First-principles data

crystal; case; method; remark; result
α-cristobalite SiO2(101) with 4.9 single silanols per nm²; "surface O atom (bonded to Si, and to Ge of the adsorbate; 0.1 Å above the adsorbate-free surface's top heavy atom) beside the adsorbed product of the step O-Ge(OMe)3* + Sb(SiMe3)3 → O-Ge(OMe)2(Sb(SiMe3)2)* + SiMe3(OMe) (earlier: Ge(OMe)4 binds at O-H and loses OMe as MeOH), coverage 0.61 per nm²"; PBEsol ΔSCF on r2SCAN+rVV10 geometries; "its lab check passed, but had no case like this; the product may have lower forms; less sure, as electrons probably drifted into a level that the hole pulls down"; "BE(O 1s) relative to E_vac of the surface prior to adsorption (single-line experimental calibration) 537.27 eV; O 1s binding energy shift relative to the substrate peak -0.68 eV"
hydroxylated (001) face of monoclinic-phase HfO2 bearing 7.6 bridging OH groups per square nanometer; "O atom (in C7H12HfNO; bonded to H and Hf, and to Hf of the surface) of the adsorbed product of the step O-Hf(C5H5)(NMe2)2* + H2O → O-Hf(C5H5)(NMe2)(OH)* + HNMe2 (earlier: HfCp(NMe2)3 binds at O-H and loses NMe2 as HNMe2), at a coverage of 0.95/nm²"; PBEsol ΔSCF on r2SCAN+rVV10 geometries; "its lab check passed, but had no case like this; the product may have lower forms"; "BE(O 1s) relative to E_vac of the surface prior to adsorption (single-line experimental calibration) 536.82 eV; O 1s binding energy shift relative to the substrate peak 1.42 eV"
hydroxylated β-Ga2O3(010), with 5.8 terminal OH and 5.8 bridging OH per nm²; "surface O atom (bonded to H and Ga, and to Zr of the adsorbate; 0.2 Å below the adsorbate-free surface's top heavy atom) beside the adsorbed product of the step O-H* + ZrCp(NMe2)3 → O-Zr(C5H5)(NMe2)2* + HNMe2, coverage 0.73 per nm²"; r2SCAN ΔSCF on r2SCAN+rVV10 geometries; "its lab check passed, but had no case like this; the product may have lower forms"; "BE(O 1s) relative to E_vac of the surface prior to adsorption (single-line experimental calibration) 537.23 eV; O 1s binding energy shift relative to the substrate peak 1.49 eV; O 1s core-level shift excluding final-state screening, relative to the same line of the substrate 0.70 eV; final-state component of the O 1s CLS (referenced to the substrate line) 0.79 eV"
bare Ge(100) slab with p(2×2) dimer buckling; "O atom (bonded to C and Si; one of 3 alike) of intact adsorbed Si(OEt)4, at a coverage of 0.78/nm²"; PBEsol ΔSCF on r2SCAN+rVV10 geometries; its lab check passed, but had no case like this; BE(O 1s) relative to E_vac of the surface prior to adsorption (single-line experimental calibration) 537.66 eV
0.25 ML O(fcc)/Ir(111)-(2×2); "O atom (in CO; bonded to C; one of 2 alike) of reacted Cr(CO)6 (split into C4CrO4 (on Ir), CO2 (with O from the slab, with no bond to the surface) and CO (on Ir)), at a coverage of 0.98/nm²"; r2SCAN ΔSCF on r2SCAN+rVV10 geometries; "its lab check passed, but had no case like this; other products may be lower"; O 1s binding energy (referenced to the Fermi level, calibrated to one measured line) 531.91 eV
pristine rutile TiO2(110); "surface O atom (bonded to 2 Ti, and to Ti of the adsorbate; level with the adsorbate-free surface's top heavy atom; one of 2 alike) beside the adsorbed product of the step TiCl4 → TiCl3* + Cl*, at a coverage of 0.87/nm²"; r2SCAN ΔSCF on r2SCAN+rVV10 geometries; "its lab check passed, but had no case like this; the product may have lower forms"; "BE(O 1s) relative to E_vac of the surface prior to adsorption (single-line experimental calibration) 535.94 eV; O 1s binding energy shift relative to the substrate peak -0.12 eV; O 1s core-level shift excluding final-state screening, relative to the same line of the substrate -0.14 eV; final-state component of the O 1s CLS (referenced to the substrate line) 0.02 eV"
hydroxylated wurtzite ZnO(0001) (5.6 bridging OH/nm²); "surface O atom (bonded to 3 Zn, and to Zn of the adsorbate; level with the adsorbate-free surface's top heavy atom) beside the adsorbed product of the step O-H* + ZnMe2 → O-ZnMe* + CH4, at a coverage of 0.92/nm²"; HSE06 ΔSCF on r2SCAN+rVV10 geometries; "its lab check passed, but had no case like this; the slab has an unscreened polarization field; the slab's own field lowers the top's lines by roughly 0.2 eV against the substrate's; the product may have lower forms"; "BE(O 1s) relative to E_vac of the surface prior to adsorption (single-line experimental calibration) 532.59 eV; O 1s binding energy shift relative to the substrate peak -0.52 eV"
clean surface of Al2O3 in the amorphous phase; "surface O atom (bonded to H and 2 Al; level with the adsorbate-free surface's top heavy atom) beside reacted HBr (split into Br (on Al) and H (on O)), at a coverage of 0.90/nm²"; PBEsol ΔSCF on r2SCAN+rVV10 geometries; "its lab check passed, but had no case like this; one small patch, and a learned potential made the glass; other products may be lower"; "BE(O 1s) relative to E_vac of the surface prior to adsorption (single-line experimental calibration) 538.94 eV; O 1s binding energy shift relative to the substrate peak 2.05 eV"
hydroxylated (-111) face of monoclinic-phase ZrO2 bearing 4.5 bridging OH groups per square nanometer; "surface O atom (bonded to 3 Zr, and to Hf of the adsorbate; 0.6 Å below the adsorbate-free surface's top heavy atom) beside intact adsorbed HfBr4, at a coverage of 0.75/nm²"; PBEsol ΔSCF on r2SCAN+rVV10 geometries; "its lab check passed, but had no case like this; a bond of the surface opens"; "BE(O 1s) relative to E_vac of the surface prior to adsorption (single-line experimental calibration) 535.09 eV; O 1s binding energy shift relative to the substrate peak 0.26 eV"
bare Cu2O(111); "surface O atom (bonded to 2 Cu, and to Si of the adsorbate; level with the adsorbate-free surface's top heavy atom) beside reacted SiH2(NEt2)2 (split into C8H21N2Si (on Cu and O) and H (on Cu)), coverage 0.81 per nm²"; HSE06 ΔSCF on r2SCAN+rVV10 geometries; "its lab check passed, but had no case like this; another termination may be more stable; the surface is metastable, as it has a lower form; includes a rearrangement of the slab; other products may be lower"; "BE(O 1s) relative to E_vac of the surface prior to adsorption (single-line experimental calibration) 536.30 eV; O 1s binding energy shift relative to the substrate peak 0.63 eV"
bare Cu(100); O atom (bonded to C, and to Cu of the surface) of intact adsorbed acetic acid, coverage 0.99 per nm²; r2SCAN ΔSCF on r2SCAN+rVV10 geometries; -; O 1s binding energy (referenced to the Fermi level, calibrated to one measured line) 532.36 eV
clean (111) surface of platinum; O atom (bonded to C, and to Pt of the surface) of intact adsorbed acetic acid, at a coverage of 0.94/nm²; r2SCAN ΔSCF on r2SCAN+rVV10 geometries; -; O 1s binding energy (referenced to the Fermi level, calibrated to one measured line) 531.84 eV
bare TiN(100); "O atom (in C6H5CoO; bonded to C, and to Ti of the surface) of the adsorbed product of the step CoCp(CO)2 → Co(C5H5)(CO)* + CO*, coverage 0.86 per nm²"; PBEsol ΔSCF on r2SCAN+rVV10 geometries; "its lab check passed, but had no case like this; the product may have lower forms"; O 1s binding energy (referenced to the Fermi level, calibrated to one measured line) 532.25 eV
GaN(0001) with three OH and one H2O per four outermost Ga atoms, one on each; "surface O atom (bonded to 2 H and Ga; donating 2 H bonds to O; level with the adsorbate-free surface's top heavy atom) beside reacted hexafluoroacetylacetone (enol) (split into C5HF6O2 (with no bond to the surface) and H (on O)), at a coverage of 0.95/nm²"; r2SCAN ΔSCF on r2SCAN+rVV10 geometries; "its lab check passed, but had no case like this; the slab has an unscreened polarization field; the surface is metastable, as it has a lower form; the slab's own field lowers the top's lines by roughly 0.2 eV against the substrate's; other products may be lower"; BE(O 1s) relative to E_vac of the surface prior to adsorption (single-line experimental calibration) 537.56 eV
bare Rh(111); O atom (bonded to W, and to Rh of the surface) of intact adsorbed WOCl4, coverage 1.01 per nm²; PBEsol ΔSCF on r2SCAN+rVV10 geometries; "its lab check passed, but had no case like this; partly dissociated, with a bond stretched by over 18%; at best metastable, as a reacted form is lower"; O 1s binding energy (referenced to the Fermi level, calibrated to one measured line) 530.71 eV
a-InGaZnO4 with OH coverage of 6.9 nm⁻²; "O atom (in C8H19N2OW; bonded to H and W; accepting an H bond from O) of the adsorbed product of the step O-W(NtBu)2(NMe2)* + H2O → O-W(NtBu)2(OH)* + HNMe2 (earlier: W(NtBu)2(NMe2)2 binds at O-H and loses NMe2 as HNMe2), at a coverage of 0.86/nm²"; PBEsol ΔSCF on r2SCAN+rVV10 geometries; "its lab check passed, but had no case like this; one small patch, and a learned potential made the glass; the surface is metastable, as it has a lower form; the product may have lower forms"; "BE(O 1s) relative to E_vac of the surface prior to adsorption (single-line experimental calibration) 536.55 eV; O 1s binding energy shift relative to the substrate peak 1.91 eV"
clean In0.5Ga0.5As(110); O atom (bonded to Ru, and to As and In of the surface) of intact adsorbed RuO4, at a coverage of 0.69/nm²; r2SCAN ΔSCF on r2SCAN+rVV10 geometries; "its lab check passed, but had no case like this; the alloy is an ordered stand-in; a bond of the surface opens; less sure, as electrons probably drifted into a level that the hole pulls down"; BE(O 1s) relative to E_vac of the surface prior to adsorption (single-line experimental calibration) 535.97 eV
hydroxylated hexagonal La2O3(0001), with 10.0 OH per nm²; "surface O atom (bonded to O and 5 La; 3.5 Å below the adsorbate-free surface's top heavy atom) beside reacted ClF3 (split into ClF2 (on La) and F (on La)), coverage 0.83 per nm²"; PBEsol ΔSCF on r2SCAN+rVV10 geometries; "its lab check passed, but had no case like this; one of several forms of this termination; the surface is metastable, as it has a lower form; other products may be lower; a little less sure, as it converged slowly"; BE(O 1s) relative to E_vac of the surface prior to adsorption (single-line experimental calibration) 535.31 eV
clean GaAs(110); O atom (bonded to H and O, and to Ga of the surface) of intact adsorbed H2O2, at a coverage of 0.74/nm²; PBEsol ΔSCF on r2SCAN+rVV10 geometries; "its lab check passed, but had no case like this; at best metastable, as a reacted form is lower; less sure, as electrons probably drifted into a level that the hole pulls down"; BE(O 1s) relative to E_vac of the surface prior to adsorption (single-line experimental calibration) 538.67 eV
clean InP(110); O atom (bonded to H and C, and to In of the surface) of intact adsorbed iPrOH, at a coverage of 0.68/nm²; r2SCAN ΔSCF on r2SCAN+rVV10 geometries; its lab check passed, but had no case like this; BE(O 1s) relative to E_vac of the surface prior to adsorption (single-line experimental calibration) 537.84 eV
monoclinic HfO2(010) with tungsten(110) top and bottom electrodes; "O atom (bonded to 4 Hf at 2.15 to 2.74 Å; 2.0 Å from the defect's centre; 3.9 Å into the monoclinic HfO2(010) from the electrode's outer plane) at an O vacancy (4.4 Å into the monoclinic HfO2(010) from the electrode's outer plane) in a stack"; r2SCAN ΔSCF; "atoms' shifts narrowly missed their lab check; one small model of the interface; a lower structure may be missing; the oxide's binding energies are probably too high"; O 1s BE (vs. E_F, calibrated to one measured line) 531.36 eV
clean (0001) surface of titanium; "O atom (in O2Ru; bonded to Ru, and to 3 Ti of the surface; one of 2 alike) of reacted RuO4 (split into ORu (on Ti) and 3 × O (on Ti)), at a coverage of 0.84/nm²"; r2SCAN ΔSCF on r2SCAN+rVV10 geometries; "its lab check passed, but had no case like this; other products may be lower"; O 1s binding energy (referenced to the Fermi level, calibrated to one measured line) 530.75 eV
Mo(110)/a-Al2O3/Mo(110) stack with 6.2 extra O atoms per nm²; "O atom (bonded to 1 Al at 1.78 Å, 2 Mo at 2.02 to 2.15 Å and 1 La at 2.35 Å; bonded to the added La; 1.4 Å outside the electrode's outer plane) at La on Mo's site (0.6 Å outside the electrode's outer plane) in a stack"; LAK ΔSCF on r2SCAN geometries; "atoms' shifts narrowly missed their lab check; one small model of the interface; the stack has a lower, rebuilt form; the oxide's binding energies are probably too high"; O 1s BE (vs. E_F, calibrated to one measured line) 530.63 eV
AlN(0001) with three OH and one H2O per four outermost Al atoms, one on each; "surface O atom (bonded to H and Al; accepting an H bond from N, donating an H bond to O; level with the adsorbate-free surface's top heavy atom) beside reacted HNMe2 (turned into C2H8N (with H from the slab, with no bond to the surface)), at a coverage of 1.00/nm²"; HSE06 ΔSCF on r2SCAN+rVV10 geometries; "its lab check passed, but had no case like this; the slab has an unscreened polarization field; the surface is metastable, as it has a lower form; the slab's own field lowers the top's lines by roughly 0.55 eV against the substrate's; other products may be lower"; BE(O 1s) relative to E_vac of the surface prior to adsorption (single-line experimental calibration) 536.01 eV
amorphous HfO2 capacitor with Ti3AlC(001) electrodes; "added O atom (bonded to 6 Ti at 2.06 to 2.15 Å; 2.0 Å into the electrode from the electrode's outer plane) at O on C's site (2.0 Å into the electrode from the electrode's outer plane) in a stack"; LAK ΔSCF on r2SCAN geometries; "atoms' shifts narrowly missed their lab check; one small model of the interface; the stack's own moments are left out"; O 1s BE (vs. E_F, calibrated to one measured line) 532.11 eV